Relaxed structures from a DFT study of interstitial H in amorphous Ga-Sn oxide (Ga:Sn = 1:1)

They can include metastable forms and reference structures, such as a clean host or a free molecule. Learned potentials proposed many of the starting structures, and made any amorphous part.

A periodic cell (Ga28HO98Sn28, charge +1), relaxed in r2SCAN:
155
Lattice="12.3868 0 0 0 12.3868 0 0 0 12.3868" pbc="T T T"
O 4.397 9.216 0.066
Ga 1.283 11.099 0.118
Ga 12.378 1.257 0.151
Ga 4.465 2.992 0.17
Ga 1.67 7.96 0.401
O 9.302 11.692 0.405
O 5.716 7.01 0.467
O 8.059 8.866 0.57
O 6.3 10.965 0.572
Ga 7.552 12.315 0.563
O 8.625 3.277 0.747
O 10.084 6.94 0.66
O 1.477 0.482 0.845
Sn 1.34 4.647 0.759
O 0.198 3.064 0.896
O 5.995 3.932 0.867
O 0.584 6.494 1.015
O 1.527 9.712 1.242
O 10.84 1.286 1.277
Sn 10.58 3.315 1.292
Sn 6.113 8.947 1.269
O 3.686 11.406 1.477
Ga 3.093 0.774 1.669
Ga 5.9 5.661 1.682
Ga 9.551 8.695 1.68
O 3.897 2.457 1.912
O 2.855 7.701 1.932
O 11.432 8.821 1.915
Sn 11.438 6.763 2.318
Ga 3.072 9.668 2.34
O 7.999 0.382 2.359
Ga 7.789 3.358 2.388
Sn 10.027 12.149 2.385
O 11.023 4.804 2.599
O 7.435 5.166 2.647
O 1.822 4.7 2.78
O 4.889 9.441 2.838
O 9.247 10.248 2.79
O 6.679 7.665 2.858
O 11.972 11.565 2.944
O 4.545 5.333 2.957
O 9.47 2.817 3.081
O 9.631 7.371 3.11
O 6.397 2.395 3.185
O 2.516 0.412 3.358
Ga 12.355 9.61 3.367
Sn 2.305 6.576 3.502
O 0.192 2.243 3.645
Sn 4.7 3.455 3.562
Ga 0.682 0.474 3.745
O 0.42 7.294 3.724
O 1.797 9.751 3.78
Sn 8.096 6.562 4.016
Sn 6.943 0.559 4.054
Ga 5.317 8.042 4.149
Ga 10.401 3.824 4.342
O 3.527 7.774 4.547
O 9.758 12.255 4.455
Sn 1.254 3.622 4.589
O 3.219 2.764 4.706
O 5.096 0.198 4.786
O 11.169 9.418 4.845
Sn 9.242 10.209 4.84
O 8.83 4.807 4.925
Ga 3.268 0.827 5
O 7.333 11.205 5.001
O 11.854 4.511 5.249
O 1.944 5.448 5.32
O 6.536 6.61 5.261
O 7.85 1.752 5.356
O 5.781 3.812 5.411
O 8.563 8.355 5.352
Ga 2.5 9.182 5.431
O 1.353 0.434 5.489
O 5.765 9.101 5.576
Ga 7.619 3.592 5.67
O 10.5 2.451 5.812
O 3.464 10.724 5.846
Ga 5.399 10.887 5.759
Ga 9.475 0.964 5.922
O 0.906 10.182 6.232
O 1.114 2.989 6.577
O 4.358 6.244 6.664
Sn 7.075 7.946 6.701
O 10.21 10.891 6.672
O 2.138 7.958 6.845
Ga 11.674 3.399 6.919
Ga 4.978 4.625 6.881
Sn 0.936 6.198 6.943
Sn 11.666 9.388 6.923
O 3.36 0.85 6.986
O 11.623 7.353 7.024
Sn 1.844 11.695 7.036
O 8.263 3.374 7.371
O 8.764 0.419 7.621
O 5.657 11.188 7.61
O 8.322 6.482 7.684
O 7.733 9.604 7.732
O 3.8 3.572 7.87
O 12.075 4.94 7.96
Sn 2.227 2.303 8.095
Sn 3.718 7.318 8.138
O 5.62 8.155 8.119
O 0.882 0.652 8.332
Ga 7.781 1.798 8.323
O 5.973 1.493 8.44
O 6.091 4.433 8.401
Sn 9.192 10.875 8.406
Sn 10.139 7.005 8.508
O 10.294 9.058 8.454
Sn 4.48 0.043 8.624
O 11.194 2.576 8.57
O 2.033 6.225 8.65
O 2.895 11.068 8.58
Sn 7.984 4.723 8.924
O 0.374 9.685 8.911
Sn 6.221 9.847 9.119
Ga 5.032 2.96 9.159
Ga 11.727 0.945 9.321
O 9.943 5.095 9.342
O 1.571 3.532 9.513
O 3.55 1.559 9.551
O 10.486 11.973 9.628
O 3.554 8.672 9.671
O 8.133 2.778 9.84
O 4.361 6.067 9.837
Ga 2.077 9.852 9.84
Sn 11.904 3.909 10.006
O 11.379 7.013 10.12
O 8.052 10.578 10.079
O 8.805 7.412 10.213
O 5.259 11.347 10.18
Ga 11.807 8.79 10.316
Sn 2.518 5.238 10.352
O 6.357 8.64 10.725
O 12.03 1.938 10.854
O 5.346 3.306 10.906
O 7.822 5.089 11.002
Ga 8.357 8.956 11.093
O 0.685 5.1 11.204
Sn 4.602 7.585 11.209
O 2.596 11.104 11.197
H 3.529 1.174 11.26
O 0.997 8.948 11.273
O 10.314 9.487 11.257
Sn 9.725 6.01 11.352
Ga 10.417 11.297 11.399
Sn 7.273 3.197 11.637
O 10.656 4.257 11.749
O 2.78 6.817 11.747
O 12.085 11.797 11.882
Sn 4.467 11.239 12.035
O 4.011 1.056 12.121
O 6.868 1.303 12.074
O 2.993 4.1 12.129

A periodic cell (Ga28HO98Sn28, charge +1), relaxed in HSE06:
155
Lattice="12.3868 0 0 0 12.3868 0 0 0 12.3868" pbc="T T T"
O 4.417 9.211 0.055
Ga 1.301 11.117 0.132
Ga 12.381 1.262 0.16
Ga 4.478 2.984 0.17
Ga 1.668 7.951 0.395
O 9.316 11.698 0.421
O 5.715 7.013 0.464
O 10.076 6.927 0.63
O 8.048 8.882 0.575
O 6.29 10.969 0.582
Ga 7.558 12.306 0.577
O 8.641 3.303 0.736
O 1.491 0.499 0.839
O 6.021 3.92 0.849
Sn 1.349 4.648 0.774
O 0.192 3.082 0.892
O 0.582 6.483 1.009
O 1.522 9.707 1.23
O 10.845 1.298 1.289
Sn 10.582 3.324 1.282
Sn 6.102 8.943 1.27
O 3.665 11.393 1.459
Ga 3.105 0.766 1.674
Ga 5.902 5.645 1.656
Ga 9.525 8.712 1.7
O 3.929 2.436 1.909
O 2.821 7.694 1.945
O 11.402 8.821 1.912
Sn 11.405 6.761 2.268
Ga 3.048 9.654 2.343
O 8 0.368 2.374
Ga 7.793 3.377 2.372
Sn 10.033 12.155 2.397
O 11.018 4.811 2.574
O 7.44 5.183 2.627
O 1.82 4.726 2.796
O 4.863 9.425 2.819
O 9.258 10.263 2.81
O 4.574 5.296 2.928
O 6.669 7.685 2.859
O 11.966 11.571 2.959
O 9.471 2.837 3.069
O 9.603 7.36 3.084
O 6.415 2.408 3.194
O 2.527 0.408 3.359
Ga 12.33 9.579 3.379
Sn 2.237 6.607 3.516
Sn 4.712 3.448 3.558
Ga 0.694 0.473 3.748
O 0.23 2.244 3.656
O 0.363 7.31 3.687
O 1.775 9.722 3.788
Sn 8.074 6.57 4.002
Sn 6.948 0.564 4.06
Ga 5.3 8.046 4.144
Ga 10.385 3.829 4.346
O 3.507 7.763 4.543
O 9.763 12.26 4.464
Sn 1.256 3.635 4.6
O 3.224 2.773 4.69
O 5.101 0.199 4.781
O 8.809 4.813 4.908
O 11.159 9.427 4.867
Sn 9.24 10.226 4.852
Ga 3.269 0.837 5.002
O 7.341 11.222 5.005
O 11.844 4.486 5.244
O 1.881 5.482 5.329
O 6.533 6.639 5.253
O 8.55 8.378 5.335
O 7.849 1.752 5.355
O 5.78 3.821 5.409
Ga 2.494 9.18 5.446
O 1.37 0.418 5.487
O 5.762 9.117 5.554
Ga 7.613 3.592 5.661
O 10.489 2.458 5.828
Ga 5.392 10.896 5.763
Ga 9.471 0.97 5.926
O 3.456 10.72 5.853
O 0.904 10.174 6.268
O 1.129 2.98 6.576
O 4.345 6.223 6.687
Sn 7.073 7.972 6.684
O 10.205 10.888 6.684
Ga 11.689 3.396 6.919
Ga 4.981 4.612 6.891
O 2.15 7.952 6.862
Sn 11.658 9.389 6.936
O 3.361 0.843 6.99
Sn 0.941 6.215 6.99
Sn 1.851 11.695 7.035
O 11.626 7.358 7.059
O 8.239 3.375 7.365
O 8.768 0.423 7.627
O 5.637 11.182 7.614
O 8.295 6.516 7.686
O 7.727 9.622 7.726
O 3.818 3.538 7.865
O 12.115 4.92 7.972
Sn 2.236 2.299 8.097
Sn 3.729 7.313 8.146
O 5.611 8.179 8.092
O 0.888 0.658 8.321
Ga 7.773 1.798 8.318
O 6.091 4.425 8.41
O 10.277 9.065 8.444
Sn 9.192 10.882 8.411
O 5.973 1.471 8.453
Sn 10.101 7.031 8.514
Sn 4.47 0.029 8.631
O 11.227 2.583 8.583
O 2.88 11.073 8.586
O 2.052 6.225 8.671
Sn 7.98 4.723 8.913
O 0.36 9.671 8.923
Sn 6.225 9.845 9.111
Ga 5.041 2.94 9.163
Ga 11.741 0.943 9.326
O 9.923 5.12 9.295
O 3.551 1.543 9.547
O 1.609 3.537 9.519
O 10.49 11.978 9.635
O 3.55 8.659 9.669
O 8.124 2.782 9.826
O 4.365 6.073 9.85
Ga 2.071 9.836 9.841
Sn 11.95 3.896 10.009
O 11.353 7.011 10.113
O 8.05 10.568 10.068
O 8.802 7.414 10.224
O 5.249 11.326 10.177
Ga 11.806 8.777 10.328
Sn 2.534 5.247 10.372
O 6.355 8.633 10.702
O 12.067 1.933 10.854
O 5.358 3.285 10.907
O 7.843 5.074 10.985
Ga 8.356 8.956 11.097
O 0.71 5.086 11.21
Sn 4.61 7.59 11.204
O 10.313 9.497 11.244
O 2.598 11.081 11.202
H 3.559 1.161 11.255
Sn 9.736 5.997 11.324
O 1 8.915 11.265
Ga 10.43 11.3 11.411
Sn 7.289 3.192 11.626
O 10.671 4.251 11.705
O 2.8 6.819 11.754
O 12.092 11.8 11.903
Sn 4.468 11.226 12.032
O 4.033 1.04 12.113
O 6.918 1.307 12.082
O 3.003 4.109 12.151

A periodic cell (Ga28HO98Sn28, charge -1), relaxed in r2SCAN:
155
Lattice="12.3868 0 0 0 12.3868 0 0 0 12.3868" pbc="T T T"
O 4.285 0.945 0.119
Ga 0.01 1.252 0.144
O 4.43 9.256 0.055
Ga 4.482 2.855 0.185
Ga 1.668 7.904 0.339
Ga 1.398 11.158 0.272
O 5.728 7.029 0.482
O 9.379 11.574 0.457
O 10.042 6.914 0.623
O 8.061 8.9 0.557
Ga 7.626 12.236 0.564
O 8.647 3.355 0.717
O 6.27 11 0.677
Sn 1.383 4.617 0.761
O 1.488 0.558 0.938
O 0.181 3.072 0.873
O 6.045 3.847 0.887
O 0.571 6.46 0.965
O 1.422 9.611 1.225
O 10.828 1.283 1.258
Sn 10.581 3.31 1.274
Sn 6.111 8.973 1.282
O 3.444 11.265 1.437
Ga 5.849 5.6 1.6
Ga 3.191 0.777 1.683
Ga 9.5 8.726 1.715
O 2.845 7.658 1.908
O 11.368 8.827 1.884
O 3.829 2.555 2
Sn 11.408 6.761 2.232
O 8.031 0.389 2.347
Ga 7.739 3.405 2.326
Ga 3.019 9.594 2.316
Sn 10.066 12.138 2.397
O 11.005 4.812 2.562
O 7.394 5.218 2.616
O 1.778 4.725 2.802
O 4.843 9.424 2.828
O 9.223 10.262 2.833
O 4.544 5.367 2.938
O 6.759 7.813 2.891
O 12.001 11.542 2.921
O 9.426 2.849 3.052
O 9.628 7.366 3.096
O 6.398 2.409 3.188
O 2.595 0.397 3.366
Ga 12.352 9.532 3.351
Sn 2.278 6.588 3.507
O 0.215 2.22 3.597
Sn 4.683 3.489 3.571
O 0.388 7.346 3.642
Ga 0.739 0.459 3.683
O 1.789 9.72 3.78
Sn 6.953 0.575 4.032
Sn 8.071 6.595 3.99
Ga 5.323 8.071 4.144
Ga 10.361 3.85 4.309
O 3.526 7.767 4.544
O 9.796 12.278 4.463
Sn 1.223 3.627 4.569
O 3.197 2.801 4.727
O 5.111 0.213 4.783
O 11.166 9.436 4.849
O 8.804 4.841 4.894
Sn 9.249 10.239 4.87
Ga 3.273 0.876 5.008
O 7.362 11.248 5.02
O 11.822 4.516 5.192
O 6.516 6.674 5.235
O 7.841 1.762 5.349
O 1.899 5.48 5.321
O 1.342 0.417 5.448
O 5.784 3.879 5.363
O 8.588 8.377 5.37
Ga 2.508 9.171 5.437
O 5.782 9.157 5.549
Ga 7.604 3.607 5.622
O 10.455 2.492 5.796
Ga 5.385 10.926 5.778
Ga 9.468 0.984 5.926
O 3.466 10.702 5.857
O 0.916 10.162 6.22
O 1.053 2.978 6.522
O 4.381 6.28 6.687
Sn 7.078 8.004 6.689
O 10.242 10.936 6.691
O 3.34 0.812 6.95
Ga 11.64 3.427 6.904
Ga 4.948 4.633 6.859
O 2.16 7.968 6.874
Sn 11.671 9.404 6.933
Sn 0.973 6.217 6.996
O 11.65 7.376 7.013
Sn 1.841 11.691 7.006
O 8.189 3.413 7.335
O 8.766 0.451 7.628
O 3.82 3.422 7.615
O 5.63 11.238 7.622
O 8.284 6.516 7.659
O 7.734 9.689 7.707
O 12.018 4.988 7.915
Sn 2.194 2.297 8.03
O 5.631 8.255 8.086
Sn 3.759 7.359 8.177
O 0.827 0.64 8.255
Ga 7.735 1.824 8.301
O 6.015 4.438 8.42
O 10.262 9.043 8.414
Sn 9.214 10.905 8.423
O 5.942 1.521 8.456
O 11.135 2.587 8.547
Sn 10.137 6.989 8.466
O 2.856 11.109 8.593
Sn 4.447 0.077 8.661
O 2.093 6.204 8.674
Sn 7.917 4.75 8.9
O 0.346 9.702 8.898
Sn 6.233 9.911 9.124
Ga 4.92 2.985 9.177
Ga 11.716 0.966 9.285
O 9.881 5.108 9.293
O 1.404 3.486 9.368
O 3.486 1.589 9.499
O 3.569 8.763 9.665
O 10.518 11.965 9.652
O 8.185 2.821 9.773
O 4.508 6.269 9.802
H 3.713 3.988 9.875
Ga 2.066 9.888 9.861
Sn 11.911 3.893 9.998
O 11.372 6.978 10.084
O 8.073 10.605 10.084
O 8.799 7.422 10.191
O 5.256 11.379 10.199
Ga 11.825 8.749 10.291
Sn 2.638 5.176 10.358
O 6.401 8.701 10.722
O 11.989 1.911 10.852
O 5.447 3.088 10.95
O 7.795 5.076 10.992
Ga 8.374 8.967 11.078
O 0.789 5.026 11.191
Sn 4.63 7.663 11.203
O 1.039 8.83 11.185
O 10.344 9.475 11.212
O 2.576 11.109 11.229
Sn 9.689 5.991 11.31
Ga 10.511 11.273 11.428
Sn 7.342 3.119 11.587
O 10.674 4.266 11.695
O 2.846 6.78 11.738
O 7.248 1.172 11.869
O 12.162 11.775 11.944
Sn 4.456 11.331 12.065
O 3.07 4.082 12.265

A periodic cell (Ga28HO98Sn28, charge -1), relaxed in HSE06:
155
Lattice="12.3868 0 0 0 12.3868 0 0 0 12.3868" pbc="T T T"
O 4.449 9.255 0.04
O 4.28 0.928 0.11
Ga 0.011 1.248 0.156
Ga 4.496 2.842 0.192
Ga 1.671 7.892 0.336
Ga 1.403 11.155 0.269
O 5.727 7.034 0.473
O 9.385 11.591 0.47
O 10.045 6.889 0.587
O 8.055 8.912 0.563
Ga 7.623 12.235 0.582
O 8.671 3.373 0.702
O 6.265 10.998 0.676
Sn 1.396 4.612 0.776
O 1.495 0.555 0.933
O 0.176 3.085 0.867
O 6.078 3.837 0.872
O 0.574 6.445 0.961
O 1.422 9.603 1.213
O 10.836 1.293 1.277
Sn 10.587 3.317 1.271
Sn 6.1 8.969 1.278
O 3.436 11.252 1.427
Ga 5.861 5.593 1.577
Ga 3.197 0.762 1.68
Ga 9.479 8.751 1.738
O 2.813 7.646 1.922
O 11.343 8.826 1.881
O 3.882 2.518 2.009
Sn 11.379 6.759 2.183
Ga 7.748 3.423 2.308
Ga 2.997 9.583 2.318
O 8.028 0.376 2.367
Sn 10.069 12.147 2.409
O 11.007 4.819 2.542
O 7.41 5.235 2.59
O 1.784 4.742 2.82
O 4.82 9.402 2.807
O 4.583 5.334 2.914
O 6.744 7.823 2.882
O 9.237 10.28 2.853
O 11.991 11.551 2.937
O 9.432 2.87 3.041
O 9.602 7.357 3.065
O 6.425 2.431 3.208
O 2.601 0.394 3.364
Ga 12.324 9.508 3.364
Sn 2.212 6.614 3.522
O 0.251 2.226 3.606
Sn 4.699 3.485 3.57
O 0.332 7.346 3.613
Ga 0.747 0.461 3.684
O 1.764 9.685 3.786
Sn 6.958 0.585 4.043
Sn 8.052 6.603 3.972
Ga 5.305 8.072 4.135
Ga 10.349 3.858 4.315
O 3.505 7.757 4.54
O 9.801 12.287 4.473
Sn 1.226 3.639 4.579
O 3.205 2.81 4.713
O 5.115 0.213 4.774
O 8.783 4.848 4.878
O 11.156 9.442 4.87
Sn 9.248 10.259 4.883
Ga 3.271 0.887 5.003
O 7.373 11.267 5.024
O 11.818 4.495 5.189
O 6.514 6.703 5.22
O 1.846 5.509 5.333
O 1.359 0.402 5.443
O 7.841 1.766 5.353
O 5.778 3.886 5.371
O 8.572 8.404 5.351
Ga 2.499 9.165 5.449
O 5.778 9.174 5.522
Ga 7.595 3.61 5.615
O 10.445 2.504 5.813
Ga 5.373 10.934 5.778
Ga 9.466 0.994 5.929
O 3.455 10.696 5.858
O 0.913 10.155 6.252
O 1.067 2.966 6.517
O 4.382 6.268 6.706
Sn 7.071 8.031 6.669
O 10.238 10.931 6.7
O 3.342 0.809 6.948
Ga 11.657 3.424 6.908
Ga 4.948 4.624 6.876
O 2.165 7.958 6.887
Sn 11.664 9.403 6.947
Sn 0.97 6.227 7.037
Sn 1.849 11.691 7.001
O 11.644 7.378 7.051
O 8.164 3.418 7.331
O 8.77 0.457 7.631
O 3.825 3.417 7.643
O 5.613 11.234 7.621
O 8.249 6.557 7.658
O 7.73 9.707 7.701
O 12.06 4.964 7.929
Sn 2.203 2.288 8.028
O 5.619 8.285 8.057
O 0.833 0.638 8.242
Sn 3.768 7.357 8.18
Ga 7.729 1.826 8.294
O 6.015 4.428 8.433
O 10.246 9.058 8.408
Sn 9.212 10.915 8.424
O 5.943 1.5 8.463
Sn 10.087 7.026 8.473
O 11.163 2.588 8.562
O 2.845 11.114 8.593
Sn 4.44 0.063 8.662
O 2.114 6.199 8.687
Sn 7.91 4.751 8.892
O 0.334 9.688 8.909
Sn 6.239 9.914 9.114
Ga 4.931 2.961 9.184
O 9.853 5.141 9.237
Ga 11.731 0.958 9.288
O 1.43 3.463 9.371
O 3.494 1.577 9.489
O 3.56 8.751 9.659
O 10.519 11.968 9.655
O 8.171 2.822 9.763
O 4.523 6.285 9.801
H 3.715 3.981 9.931
Ga 2.061 9.874 9.857
Sn 11.963 3.865 10.006
O 11.344 6.981 10.074
O 8.073 10.599 10.071
O 8.796 7.425 10.202
O 5.245 11.362 10.193
Ga 11.821 8.74 10.303
Sn 2.664 5.19 10.375
O 6.402 8.701 10.698
O 12.02 1.894 10.855
O 5.456 3.075 10.955
O 7.818 5.064 10.977
Ga 8.372 8.969 11.082
O 0.828 5.003 11.196
Sn 4.641 7.672 11.192
O 1.038 8.808 11.183
O 10.34 9.485 11.205
O 2.577 11.088 11.229
Sn 9.706 5.977 11.275
Ga 10.511 11.277 11.435
Sn 7.354 3.12 11.58
O 10.694 4.257 11.642
O 2.869 6.787 11.736
O 7.27 1.19 11.907
O 12.158 11.771 11.962
Sn 4.453 11.322 12.061
O 3.089 4.088 12.312

A periodic cell (Ga28HO98Sn28, charge +1), relaxed in r2SCAN:
155
Lattice="12.3868 0 0 0 12.3868 0 0 0 12.3868" pbc="T T T"
O 4.382 9.211 0.016
O 4.388 0.967 0.065
Ga 0.023 1.292 0.134
Ga 4.381 2.957 0.153
Ga 1.346 11.171 0.21
Ga 1.628 7.95 0.347
O 5.701 6.995 0.422
O 9.336 11.694 0.394
O 8.031 8.906 0.544
O 10.041 6.956 0.631
O 6.239 10.966 0.608
Ga 7.585 12.181 0.608
O 8.572 3.169 0.712
Sn 1.337 4.661 0.732
O 1.543 0.58 0.829
O 5.963 3.921 0.829
O 0.165 3.104 0.859
O 0.543 6.495 0.977
Sn 10.549 3.325 1.25
Sn 6.07 8.926 1.233
O 1.425 9.666 1.213
O 10.851 1.305 1.257
O 3.494 11.295 1.432
Ga 3.211 0.79 1.641
Ga 5.886 5.668 1.662
Ga 9.51 8.723 1.67
O 3.759 2.615 1.93
O 2.823 7.688 1.891
O 11.379 8.832 1.891
O 7.997 0.401 2.337
Sn 11.398 6.774 2.276
Ga 3.02 9.621 2.305
Ga 7.762 3.333 2.371
Sn 10.062 12.179 2.387
O 10.966 4.819 2.561
O 7.433 5.147 2.602
O 1.791 4.733 2.756
O 6.651 7.638 2.816
O 4.86 9.417 2.801
O 9.229 10.287 2.772
O 12.001 11.58 2.905
O 9.45 2.819 3.047
O 4.551 5.374 2.953
O 6.348 2.381 3.148
O 9.594 7.384 3.083
O 2.594 0.447 3.327
Ga 12.34 9.597 3.331
Sn 4.67 3.492 3.549
Sn 2.265 6.598 3.482
O 0.211 2.242 3.602
Ga 0.745 0.484 3.679
O 0.38 7.327 3.68
O 1.776 9.752 3.756
Sn 6.934 0.565 4.044
Sn 8.07 6.557 3.985
Ga 5.295 8.039 4.12
Ga 10.377 3.836 4.306
O 9.764 12.277 4.439
O 3.5 7.785 4.519
Sn 1.242 3.63 4.561
O 3.214 2.805 4.728
O 5.097 0.201 4.785
O 11.153 9.447 4.822
Sn 9.231 10.228 4.824
O 8.81 4.813 4.902
Ga 3.279 0.866 4.992
O 7.338 11.223 4.997
O 11.836 4.516 5.201
O 6.518 6.629 5.234
O 7.846 1.766 5.33
O 1.912 5.471 5.291
O 8.55 8.372 5.329
O 1.372 0.44 5.438
O 5.777 3.829 5.394
Ga 2.48 9.195 5.408
O 5.756 9.121 5.533
Ga 7.609 3.599 5.66
O 10.477 2.47 5.786
O 3.451 10.719 5.841
Ga 5.374 10.898 5.76
Ga 9.468 0.974 5.916
O 0.892 10.203 6.202
O 1.09 3.004 6.55
O 4.347 6.261 6.633
Sn 7.059 7.976 6.67
O 10.192 10.921 6.661
O 2.115 7.971 6.818
Ga 11.654 3.416 6.888
Ga 4.963 4.641 6.863
Sn 0.911 6.216 6.914
Sn 11.654 9.42 6.904
O 3.355 0.858 6.962
O 11.605 7.381 6.985
Sn 1.843 11.71 7.003
O 8.246 3.384 7.365
O 8.763 0.447 7.626
O 8.301 6.495 7.648
O 5.62 11.202 7.61
O 7.712 9.63 7.716
O 3.774 3.607 7.842
O 12.03 4.968 7.916
Sn 2.213 2.316 8.063
Sn 3.697 7.333 8.105
O 5.602 8.172 8.085
O 0.86 0.669 8.283
Ga 7.766 1.818 8.331
O 5.967 1.495 8.438
O 6.065 4.436 8.396
O 10.271 9.067 8.422
Sn 9.179 10.891 8.402
O 11.17 2.587 8.543
Sn 10.126 7.014 8.458
Sn 4.445 0.057 8.643
O 2.004 6.246 8.618
O 2.865 11.086 8.572
Sn 7.958 4.756 8.89
O 0.343 9.711 8.875
Ga 4.99 2.952 9.135
Sn 6.195 9.86 9.104
Ga 11.722 0.957 9.291
O 9.914 5.109 9.314
O 3.534 1.605 9.505
O 1.526 3.557 9.459
O 3.542 8.684 9.639
O 10.496 11.976 9.626
O 4.333 6.067 9.799
Ga 2.049 9.86 9.829
O 8.105 2.812 9.852
Sn 11.875 3.909 9.984
O 11.357 7.015 10.08
O 8.03 10.599 10.069
O 8.796 7.443 10.17
O 5.247 11.363 10.187
Sn 2.478 5.245 10.309
Ga 11.794 8.794 10.274
O 6.346 8.639 10.695
O 12.007 1.947 10.833
O 5.341 3.21 10.902
O 7.793 5.162 10.971
Ga 8.342 8.973 11.064
O 0.646 5.107 11.175
Sn 4.577 7.583 11.171
O 1.004 8.869 11.185
O 10.314 9.499 11.227
O 2.549 11.103 11.187
Sn 9.733 6.053 11.306
Ga 10.48 11.3 11.399
Sn 7.241 3.316 11.614
O 10.593 4.265 11.722
O 2.766 6.787 11.733
O 12.122 11.818 11.927
H 5.955 1.106 12.042
O 6.948 1.218 11.999
Sn 4.402 11.265 12.028
O 2.956 4.085 12.06

A periodic cell (Ga28HO98Sn28, charge +1), relaxed in HSE06:
155
Lattice="12.3868 0 0 0 12.3868 0 0 0 12.3868" pbc="T T T"
O 4.402 9.213 0.005
O 4.394 0.951 0.065
Ga 0.024 1.291 0.142
Ga 4.391 2.95 0.154
Ga 1.355 11.172 0.209
Ga 1.627 7.944 0.346
O 5.697 7.001 0.419
O 9.342 11.703 0.408
O 10.038 6.941 0.602
O 8.021 8.915 0.55
O 6.236 10.964 0.615
Ga 7.586 12.174 0.625
O 8.583 3.188 0.699
Sn 1.342 4.659 0.747
O 1.548 0.581 0.825
O 5.984 3.912 0.809
O 0.162 3.114 0.856
O 0.543 6.483 0.973
Sn 10.55 3.331 1.237
Sn 6.06 8.923 1.234
O 1.42 9.663 1.205
O 10.853 1.314 1.267
O 3.481 11.284 1.419
Ga 3.215 0.781 1.636
Ga 5.889 5.655 1.637
Ga 9.488 8.739 1.689
O 3.792 2.595 1.93
O 2.792 7.683 1.905
O 11.353 8.83 1.89
Sn 11.369 6.772 2.231
Ga 2.998 9.615 2.307
O 7.997 0.388 2.355
Ga 7.767 3.352 2.358
Sn 10.067 12.185 2.398
O 10.964 4.823 2.535
O 7.441 5.165 2.579
O 1.796 4.752 2.77
O 6.642 7.657 2.817
O 4.836 9.401 2.784
O 9.242 10.3 2.791
O 4.584 5.344 2.93
O 11.993 11.587 2.92
O 9.453 2.838 3.033
O 9.568 7.372 3.059
O 6.368 2.397 3.161
O 2.603 0.445 3.324
Ga 12.315 9.573 3.342
Sn 4.682 3.488 3.545
Sn 2.204 6.624 3.494
O 0.248 2.245 3.611
O 0.328 7.332 3.647
Ga 0.755 0.485 3.679
O 1.754 9.72 3.764
Sn 8.049 6.564 3.969
Sn 6.938 0.571 4.052
Ga 5.278 8.044 4.114
Ga 10.365 3.84 4.307
O 9.771 12.283 4.447
O 3.482 7.773 4.517
Sn 1.246 3.642 4.572
O 3.22 2.812 4.711
O 5.103 0.2 4.778
O 11.146 9.455 4.843
Sn 9.23 10.244 4.836
O 8.79 4.817 4.883
Ga 3.279 0.875 4.99
O 7.349 11.24 4.999
O 11.829 4.491 5.195
O 6.519 6.657 5.227
O 7.846 1.767 5.33
O 1.855 5.5 5.3
O 8.54 8.397 5.316
O 1.388 0.424 5.432
O 5.778 3.84 5.393
Ga 2.474 9.19 5.421
O 5.755 9.136 5.511
Ga 7.604 3.599 5.654
O 10.465 2.478 5.801
O 3.442 10.713 5.844
Ga 5.365 10.904 5.762
Ga 9.465 0.98 5.919
O 0.891 10.194 6.238
O 1.106 2.993 6.547
O 4.34 6.244 6.657
Sn 7.058 8.002 6.654
O 10.189 10.917 6.672
O 2.126 7.963 6.833
Ga 11.671 3.411 6.887
Ga 4.97 4.631 6.873
Sn 11.646 9.419 6.918
O 3.355 0.851 6.962
Sn 0.915 6.23 6.957
O 11.606 7.384 7.023
Sn 1.849 11.711 7
O 8.224 3.387 7.362
O 8.766 0.45 7.629
O 5.602 11.196 7.612
O 8.276 6.527 7.654
O 7.707 9.647 7.712
O 3.794 3.575 7.835
O 12.072 4.945 7.927
Sn 2.224 2.313 8.064
Sn 3.708 7.329 8.113
O 5.593 8.198 8.058
O 0.868 0.674 8.273
Ga 7.76 1.817 8.326
O 5.968 1.473 8.449
O 6.068 4.429 8.408
O 10.255 9.076 8.414
Sn 9.179 10.898 8.405
Sn 10.089 7.042 8.468
Sn 4.436 0.044 8.646
O 11.203 2.593 8.556
O 2.024 6.244 8.636
O 2.851 11.092 8.575
Sn 7.957 4.757 8.881
O 0.33 9.697 8.887
Ga 4.998 2.931 9.137
Sn 6.199 9.861 9.096
Ga 11.737 0.954 9.296
O 9.898 5.134 9.272
O 3.537 1.59 9.494
O 1.567 3.562 9.466
O 3.536 8.672 9.636
O 10.497 11.983 9.63
O 8.096 2.811 9.843
O 4.337 6.076 9.814
Ga 2.045 9.849 9.827
Sn 11.923 3.895 9.986
O 11.334 7.017 10.075
O 8.03 10.59 10.058
O 8.795 7.442 10.184
O 5.236 11.344 10.182
Sn 2.494 5.257 10.33
Ga 11.792 8.786 10.287
O 6.344 8.633 10.67
O 12.045 1.942 10.832
O 5.349 3.19 10.904
O 7.813 5.145 10.957
Ga 8.34 8.973 11.068
O 0.669 5.094 11.18
Sn 4.583 7.593 11.166
O 1.004 8.853 11.184
O 10.311 9.51 11.216
O 2.555 11.083 11.19
Sn 9.743 6.038 11.281
Ga 10.482 11.305 11.406
Sn 7.25 3.31 11.603
O 10.61 4.257 11.684
O 2.782 6.799 11.735
O 12.123 11.819 11.939
O 6.958 1.22 12.023
Sn 4.404 11.26 12.027
H 5.97 1.106 12.054
O 2.965 4.1 12.085
